Simulation summary

B2GP-PLYP-D3(BJ)//ωB97X-D3(BJ) gives the gas-phase dissociative electron attachment e⁻ + acac → CH3C(O)CHCO + CH3⁻ (parent molecule: the neutral radical of the acetylacetonato ligand) (remark: not checked against measurements) a thermochemical threshold at 0 K of 1.10 eV.